{"compound": "ordered Al0.25In0.25Ga0.5Sb", "space_group": "Pm", "method": "r²SCAN", "formation energy [eV per atom]": -0.22}
{"compound": "PbC2O4", "space_group": "P-1", "system": "sheet, 1 layer", "method": "rev-vdW-DF2", "mean distance to the nearest neighbour [Å]": 1.420, "height between the outermost atoms [Å]": 3.474, "lattice constant a [Å]": 5.650, "lattice constant b [Å]": 7.256}